At the HSE06 level, migration of the Bi(Si)–v(Si) pair in 4H-silicon carbide (path: the lowest for long-range travel within one plane, charge -2) (remark: not checked against measurements) shows a migration barrier of 3.49 eV.
According to r2SCAN+rVV10, the band of the Hf-O stretch of OH bonded to Hf (mixed with the torsion of OH bonded to Hf; one mode per cell) at the reacting site before the step OH* + aniline → NHPh* + H2O on hydroxylated m-HfO₂(1̄11) surface (OH coverage: 2.3 nm⁻² terminal, 2.3 nm⁻² bridging) (1.3 nm² cell) (remark: not checked against measurements) has an infrared intensity (per cell, field normal to the surface) of 2.7 km/mol.
At the PBE0-D3(BJ)//ωB97X-D3(BJ) level, gaseous MoSCl3 (name: trichlorosulfidomolybdenum) (remark: not checked against measurements) shows a vertical ionization energy of 8.44 eV, an adiabatic ionization energy of 8.23 eV, a vertical electron affinity of 2.75 eV, an adiabatic electron affinity of 3.10 eV and an anion vertical detachment energy of 3.35 eV.
At the ωB97M-V//PBE0-D3(BJ) level, the gas-phase reaction ZrCl4 + H2O → ZrCl3(OH) + HCl (remark: not checked against measurements; the barrier from the reactants' complex may be much higher) shows an activation enthalpy at 298 K (one step, from separated reactants) of 12.8 kJ/mol, a Gibbs energy of activation at 298 K and 1 bar (one step, from separated reactants) of 51 kJ/mol, a Gibbs energy of activation at 500 K and 1 bar (one step, from separated reactants) of 78 kJ/mol and a Gibbs energy of activation at 700 K and 1 bar (one step, from separated reactants) of 104 kJ/mol.
At the r2SCAN+rVV10//rev-vdW-DF2 level, CH₃F/θ-CuAl₂(001) (Al-terminated) (remark: the same calculation in rev-vdW-DF2 missed its lab check) shows an adsorption energy (negative if bound) of -0.29 eV and a formation energy (against CH4(g), HF(g) and H2(g)) of 0.91 eV.
At the LAK + Boltzmann transport with a constant mean free path level, tetragonal palladium oxide (r2SCAN structure) (remark: not checked against measurements; it has a gap, or nearly one, in some functional, so may be no metal) shows a transverse orbital magnetoresistance Δρ/ρ (averaged over three axes, with field times mean free path at 100 T nm) of 4.7 %, a transverse orbital magnetoresistance Δρ/ρ (averaged over three axes, with field times mean free path at 1000 T nm) of 130 %, a longitudinal orbital magnetoresistance Δρ/ρ (averaged over three axes, with field times mean free path at 100 T nm) of 1.8 % and a longitudinal orbital magnetoresistance Δρ/ρ (averaged over three axes, with field times mean free path at 1000 T nm) of 22 %.
At the HISS level, N on O's site in amorphous InGaZnO4 (at an O site originally bonded to Ga at 1.92 Å, Zn at 1.94 Å, Zn at 1.99 Å, Zn at 2.06 Å) (remark: a learned potential made the glass; not checked against measurements, and a related check on crystals missed; a single hole may be bound too weakly; one site in one model) shows a transition level below conduction band (+1/0) of 1.37 eV, a transition level below conduction band (0/-1) of 1.84 eV, a transition level above valence band (+1/0) of 2.06 eV and a transition level above valence band (0/-1) of 1.59 eV.
According to r2SCAN-D4//ωB97X-D3(BJ), the gas-phase ligand exchange ScCl3 + SiH2Cl2 → ScHCl2 + SiHCl3 (remark: not checked against measurements) has a transition-state enthalpy at 298 K (relative to the separated reactants, singlet path, step 1 of 2) of 39.4 kJ/mol.
At the B3LYP-D4/C-PCM level, the second transition state in the aqueous cleavage of the Si-O bond of Si(CH3)2(OH)-OSiH3 (a cluster model of a low-k organosilicate) by HF (3 further explicit waters, etchant at 1 mol/L, associative path; at this point: H transfer) shows a Si-O distance (bond to the leaving group) of 1.804 Å and a magnitude of the imaginary frequency of 343 cm-1.
At the B3LYP-D4/C-PCM with no outer waters level, the [Cr(HO₂)(H₂O)₅]²⁺ complex in water (octahedral, quartet, ligand bound by 1 O, protonated at O; ligand, in any protonation state: peroxide) shows a O-H bond length of the most positive H of 0.973 Å, a zero-point energy of 377.6 kJ/mol and a coordination number of Cr of 6.
According to PBE0-D3(BJ)//ωB97X-D3(BJ), gas-phase dissociative attachment (e + CF₃CH₂CH₃ → CH₃ + CF₃CH₂⁻) (parent molecule: 1,1,1-trifluoropropane) (remark: not checked against measurements) has a thermochemical threshold energy at 0 K of 2.56 eV.
At the r2SCAN+rVV10//rev-vdW-DF2 level, *CoCl₂ + *SiH₃ → *CoCl + *SiH₃Cl on Si-terminated CoSi₂(111) (remark: the same calculation in rev-vdW-DF2 missed its lab check; only an estimate, as no saddle converged; further bonds break past the saddle; the top lies below the separated reactants or products) shows an activation barrier from the separately adsorbed reactants of 0.30 eV.
At the PBEsol on r2SCAN geometries level, the model's only Hf atom bonded to four O and two Pt in the amorphous HfO2 in a stack of Pt(111)/amorphous HfO₂/Pt(111) stack (remark: atoms' shifts narrowly missed their lab check; one small model of the interface; the stack has a lower, rebuilt form; the shift's zero is unsure by a few tenths of an eV; the frozen core made Hf's shifts 21% too large in test molecules) shows an initial-state Hf 4f binding-energy shift (relative to the mean line 3 to 5.5 Å from the metal in the amorphous HfO2) of -0.06 eV.
At the ωB97M-V//ωB97X-D3(BJ) level, the gas-phase dissociation Mo(NtBu)2⁻ → Mo(NtBu) + NtBu⁻ (remark: not checked against measurements; far from the other functionals; a ground state's spin is unsure) shows a dissociation energy at 0 K of 5.67 eV.
At the ωB97M-V//ωB97X-D3(BJ) level, gas-phase silyl group transfer between Co(CH₂CHCH₂)(CO)₃ and Si₂H₆ producing Co(SiH₃)(CO)₃ and SiH₃CH₂CHCH₂ (remark: not checked against measurements) shows a reaction enthalpy at 298 K of 30.4 kJ/mol, a Gibbs energy of reaction at 100 °C and 1 bar of 13.2 kJ/mol, a Gibbs energy of reaction at 200 °C and 1 bar of 9.2 kJ/mol, a Gibbs energy of reaction at 300 °C and 1 bar of 5.4 kJ/mol and a Gibbs energy of reaction at 400 °C and 1 bar of 1.7 kJ/mol.
At the r²SCAN level, Ir on Al's site in α-Al2O3 (space group R-3c) (net spin 1 μB at charge -1 and 2 μB at charge -2) (remark: one charge is never the lowest (negative U); the spin is unsure; from an extrapolated curve; such values missed their lab check) shows a relaxation energy (charge -2, from the geometry of charge -1) of 1.77 eV and a Huang Rhys factor (charge -2, from the geometry of charge -1) of 44.
At the r2SCAN+rVV10 level, non-polar orthorhombic (Pbcn) HfO2 with Al on 6.25% of the cation sites and compensating vacancies on 1.56% of the O sites (clamped to the polar phase's (111) plane at +2% biaxial strain, in its own lowest orientation, one quasi-random Hf30Al2O63 cell) shows a volume per cation site of 35.30 Å³ and a mean in-plane stress (positive if tensile) of 2.1 GPa.
According to HSE06 on r2SCAN+rVV10 geometries, t-ZrO₂ (space group P42/nmc) co-doped with 3.12% La and 3.12% Ga on cation sites plus 1.56% compensating V_O per O site (stress-free, one quasi-random Zr30LaGaO63 cell) (remark: not checked against measurements) has a computed band gap (counting any defect levels) of 5.57 eV.
At the optB88-vdW//rev-vdW-DF2 level, the dissociation of SiH₂OCH(CH₂N(CH₃)₂)(CH₃)* into dmap* and SiH₂* on the Ni-terminated δ-Ni₂Si(100) surface (axes b < a < c) (dmap: 1-dimethylamino-2-propoxide) (remark: not checked against measurements) shows a reaction energy (each species adsorbed separately) of 0.53 eV.
At the ωB97M-V//ωB97X-D3(BJ) level, the gas-phase dissociation MoCl(OEt)⁻ → MoCl⁻ + OEt (remark: not checked against measurements; a ground state's spin is unsure; a structure keeps a stray imaginary mode) shows a dissociation energy at 0 K of 3.79 eV.
According to optB88-vdW//rev-vdW-DF2, the loss of one H atom from adsorbed CH₃OH to the Rh(111) surface, leaving CH₃O* and H*, at a CO precoverage of 9.9 per nm² (1.01 nm² cell) (remark: the same calculation in rev-vdW-DF2 missed its lab check on clean surfaces' barriers; the barrier may be too high, as the path starts above the reactants' lowest state) has an activation barrier from the adsorbed reactant of 1.35 eV, a reverse activation barrier from the separately adsorbed products of 0.93 eV, an energy of the transition state relative to the gas-phase reactant of 0.57 eV and an energy of the transition state less that on the clean surface, both relative to the gas of 0.42 eV.
At the ωB97M-V//ωB97X-D3(BJ) level, the gas-phase dissociation RuMeF → RuMe + F (remark: not checked against measurements) shows a bond dissociation energy at 0 K of 4.54 eV.
According to B3LYP-D4/C-PCM, water attack facilitated by H₃PO₄(aq) on the SiN_x model cluster Si(NHSiH₃)F₂-NHSiH₃ with rupture of the Si–N bond (3 further explicit waters, etchant at 1 mol/L, associative path) (remark: this method missed its lab check; ωB97M-V's Si-N barriers are far below those from measured etch rates) has a Gibbs energy rise at 25 °C (between the two points that set ωB97M-V's barrier) of 62.8 kJ/mol.
At the r2SCAN+rVV10 level, one Sn atom on suspended single-layer 1H-WS₂ with one O substituting for S on the upper side (at the transition state for passing through) shows a height above the sheet's mid-plane of -1.62 Å, a Bader charge of Sn of 0.87 e, a Hirshfeld moment of Sn of 0.00 μB, a net spin moment of 0 μB, a shortest Sn-S distance of 2.26 Å and a shortest Sn-W distance of 2.52 Å.